| Compound | System | Functional | Remark | Result |
|---|---|---|---|---|
| loss of one H atom from adsorbed RuO(OH) to the Ru(10-11) surface, leaving RuO2* and H* | - | optB88-vdW//rev-vdW-DF2 | the same calculation in rev-vdW-DF2 missed its lab check | activation energy from the adsorbed reactant 1.00 eV |
| N2H4* dissociation to 2 NH2* on Mo(110) pre-covered with 10.7 O atoms/nm² | lateral cell area: 1.12 nm² | r2SCAN+rVV10//rev-vdW-DF2 | the same calculation in rev-vdW-DF2 missed its lab check on clean surfaces' barriers; the layer has a lower arrangement that the search missed | activation energy from the adsorbed reactant 1.05 eV; reverse reaction barrier with respect to separately adsorbed products 3.55 eV; transition-state energy relative to that on the clean surface, both referenced to the gas phase 0.42 eV |